First-principles data

Calculations on MnCePb2O6 (C2/m, #12) with r²SCAN+U yield a sizes of spin moments (with spin-orbit coupling, Mn) of 2.62 μB. Calculations on Ge-fresnoite (barium titanium germanate) (P4bm, #100) with r²SCAN yield an electrons per atom (filled shells, Ba 5p) of 5.9, a band centre from the valence band top (filled shells, Ba 5p) of -10.19 eV, an electrons per atom (filled shells, Ti 3d) of 2.0, a band centre from the valence band top (filled shells, Ti 3d) of -2.15 eV, an electrons per atom (filled shells, Ge 4s) of 0.5 and a band centre from the valence band top (filled shells, Ge 4s) of -6.63 eV. Calculations on PuAc2Na3Se6 (C2/m, #12) with r²SCAN+rVV10 yield a site moments (Pu) of 4.84 μB. With r²SCAN+rVV10, we obtain for RbMgPuCl6 (P-31c) a magnetisation of 0.21 T. With r²SCAN, we obtain for Zn8Nb3Ta (P3m1, #156) a permittivity at 633 nm (ε1) of -3.9 and a permittivity at 633 nm (ε2) of 20. Calculations on CoZrSi2 (Immm, #71) with r²SCAN yield a mean interband ε2 from 800 to 2500 nm of 26. With r²SCAN, we obtain for AgPd2Sc2 (C2/c, #15) a quadrupole coupling size (Pd) of 182 MHz, a highest NQR line (Pd) of 49.9 MHz, a field gradient Vzz (Ag) of 6.18 ×10²¹ V/m² and a field gradient's asymmetry (Ag) of 0.98. With r²SCAN+rVV10, we obtain for C15H11Br2N3Zn (C2/c, #15) a nearest neighbours (C–H) of 1.08 Å, a nearest neighbours (C–N) of 1.33 Å, a nearest neighbours (Zn–N) of 2.09 Å and a nearest neighbours (Zn–Br) of 2.42 Å. Calculations on GaScZnO4 (R3m, #160) with r²SCAN yield an electrons per atom (filled shells, Ga 4p) of 0.7, a band centre from the valence band top (filled shells, Ga 4p) of -4.21 eV, an electrons per atom (filled shells, O 2p) of 5.1 and a band centre from the valence band top (filled shells, O 2p) of -2.58 eV. Calculations on Co2Te (Cmcm) with r²SCAN+rVV10 yield a net magnetic moment of 1.0 μB/atom. Calculations on aluminum monosulfide (Pnnm, #58) with r²SCAN yield a calculated band gap of 2.1 eV. With r²SCAN+U+rVV10, we obtain for MnBiKCl6 (P-31c, #163) a net magnetic moment of 0.6 μB/atom.